Computed values

the gas-phase protolysis BBr2I + HI → BBrI2 + HBr was studied in ωB97X-D3(BJ), where its r(B–Br) of the reacting bond in the first reactant equals 1.89 angstrom, its Mayer's bond order for the reacting boron-bromine bond in the first-listed reactant equals 1.37, its B partial charge in the first reactant (Hirshfeld scheme) equals 0.06 e, its separation between the H and I atoms of the second reactant's reacting bond equals 1.61 angstrom and its H-I Mayer BO (reacting bond, reactant 2) equals 0.99.
the pre-reactive complex in the gas-phase insertion reaction of BBr3 with SiHCl to give BBr2SiHBrCl (singlet spin state) was studied in ωB97X-D3(BJ), where its interatomic distance R(B-Br) for the bond cleaved during the reaction equals 2.10 angstrom, its Mayer bond order of the B–Br bond broken in the reaction equals 0.82, its B–Si separation for the bond created by the reaction equals 2.55 angstrom, its Mayer bond index of the B-Si bond that the reaction creates equals 0.15, its Si–Br separation for the bond created by the reaction equals 2.44 angstrom and its Mayer bond index of the Si-Br bond that the reaction creates equals 0.72.